First-principles data

At the r2SCAN molecular dynamics level, a knocked-on sulfur atom in WS2 (tungsten(IV) sulfide) (2H polytype, bonded to 3 W, 150-atom cell at 0 K, at r2SCAN+rVV10's lattice, kicked along [-1 0.04 0.96 0.42], 4° from pointing at a bonded neighbour, on a line that passes 0.2 Å from the W atom 2.4 Å ahead, one trajectory after a recoil of 17.2 eV) shows a PKA kinetic energy at t = 4.48 fs of 14.72 eV, a PKA kinetic energy at t = 5.68 fs of 12.77 eV, a PKA kinetic energy at t = 8.42 fs of 6.06 eV, a PKA kinetic energy at t = 11.9 fs of 0.07 eV, a PKA kinetic energy at t = 17.39 fs of 6.88 eV and a PKA kinetic energy at t = 26.66 fs of 9.43 eV.